With MACE-MPA-0 (machine-learned potential), we obtain for a two-dimensional (2D) nanosheet of Hf2TiZrSe7Te a ΔE_mix vs. isostructural 2D Hf3ZrSe7Te and 2D Ti3ZrSe7Te of 5.312 meV/atom.